First-principles data

Experimentally, undoped GaInO3 (β-Ga2O3 type, C2/m) has a band gap of 3.3 eV (approximate). PBEsol gives a Zn atom occupying a Ga lattice site in GaInO3 (R3c, rhombohedral) (12.5% Zn-doped) a calculated maximum bandgap in the neighbourhood of the Fermi energy of 1.584 eV and a calculated HOMO-LUMO energy gap ΔEHL of 0.000 eV.
r2SCAN gives a neutral Ga self-interstitial in BiGa2Se4 (P4/nnc, tetragonal) (simulation box of 28 atoms) a largest host-atom relaxation distance of 0.049 angstrom.
PBEsol gives an In atom occupying a Sn lattice site in a sheet of OSn (25% In-doped) a work function of 4.6 eV.
PBEsol predicts that the (110) surface of CoNbO4 (C2/m) (3.6 Å film) has a VBM depth below vacuum of 6.0 eV.